Na3Gd(CO3)3 [Ama2, no. 40] / r2SCAN / rms displacement of Na along the a axis at 298 K: 0.135 Å / rms vibrational amplitude of Na in the b direction at 298 K: 0.100 Å / r.m.s. amplitude of thermal vibration of Na along the c-axis at T = 298 K: 0.128 Å / rms displacement of Gd along the a axis at 298 K: 0.076 Å / rms vibrational amplitude of Gd in the b direction at 298 K: 0.071 Å / r.m.s. amplitude of thermal vibration of Gd along the c-axis at T = 298 K: 0.078 Å
Cu2ZnIn2S5 [Cm, no. 8] / r2SCAN / rms displacement of In along the a axis at 298 K: 0.103 Å / rms vibrational amplitude of In in the b direction at 298 K: 0.102 Å / r.m.s. amplitude of thermal vibration of In along the c-axis at T = 298 K: 0.106 Å / rms displacement of S along the a axis at 298 K: 0.099 Å / rms vibrational amplitude of S in the b direction at 298 K: 0.099 Å / r.m.s. amplitude of thermal vibration of S along the c-axis at T = 298 K: 0.098 Å
Ba3TiNb2O9 [P-3m1] / r²SCAN+U / r.m.s. amplitude of thermal vibration of Ba along the c-axis at T = 298 K: 0.072 Å / rms displacement of Ba perpendicular to c at 298 K: 0.073 Å / r.m.s. amplitude of thermal vibration of Ti along the c-axis at T = 298 K: 0.059 Å / rms displacement of Ti perpendicular to c at 298 K: 0.059 Å / r.m.s. amplitude of thermal vibration of Nb along the c-axis at T = 298 K: 0.051 Å / rms displacement of Nb perpendicular to c at 298 K: 0.053 Å
ordered Cd0.5Zn0.5Te [Cm, no. 8] / r²SCAN+rVV10 / rms displacement of Cd along the a axis at 298 K: 0.149 Å / rms vibrational amplitude of Cd in the b direction at 298 K: 0.151 Å / r.m.s. amplitude of thermal vibration of Cd along the c-axis at T = 298 K: 0.144 Å / rms displacement of Zn along the a axis at 298 K: 0.132 Å / rms vibrational amplitude of Zn in the b direction at 298 K: 0.137 Å / r.m.s. amplitude of thermal vibration of Zn along the c-axis at T = 298 K: 0.138 Å
BaAg2SiSe2S2 [C2, no. 5] / r²SCAN+rVV10 / rms displacement of Si along the a axis at 298 K: 0.095 Å / rms vibrational amplitude of Si in the b direction at 298 K: 0.102 Å / r.m.s. amplitude of thermal vibration of Si along the c-axis at T = 298 K: 0.094 Å / rms displacement of Se along the a axis at 298 K: 0.117 Å / rms vibrational amplitude of Se in the b direction at 298 K: 0.121 Å / r.m.s. amplitude of thermal vibration of Se along the c-axis at T = 298 K: 0.105 Å
cadmium(II) sulfide (CdS) [R3m, no. 160] / r²SCAN+rVV10 / r.m.s. amplitude of thermal vibration of Cd along the c-axis at T = 298 K: 0.145 Å / rms displacement of Cd perpendicular to c at 298 K: 0.137 Å / r.m.s. amplitude of thermal vibration of S along the c-axis at T = 298 K: 0.129 Å / rms displacement of S perpendicular to c at 298 K: 0.124 Å
Mg2MnTaO6 [P1, no. 1] / r²SCAN+U / rms displacement of Mg along the a axis at 298 K: 0.071 Å / rms vibrational amplitude of Mg in the b direction at 298 K: 0.070 Å / r.m.s. amplitude of thermal vibration of Mg along the c-axis at T = 298 K: 0.072 Å / rms displacement of Mn along the a axis at 298 K: 0.057 Å / rms vibrational amplitude of Mn in the b direction at 298 K: 0.059 Å / r.m.s. amplitude of thermal vibration of Mn along the c-axis at T = 298 K: 0.055 Å
ordered AuTe0.5S0.5 [Cm, no. 8] / r²SCAN+rVV10 / rms displacement of Au along the a axis at 298 K: 0.131 Å / rms vibrational amplitude of Au in the b direction at 298 K: 0.125 Å / r.m.s. amplitude of thermal vibration of Au along the c-axis at T = 298 K: 0.104 Å / rms displacement of Te along the a axis at 298 K: 0.117 Å / rms vibrational amplitude of Te in the b direction at 298 K: 0.105 Å / r.m.s. amplitude of thermal vibration of Te along the c-axis at T = 298 K: 0.107 Å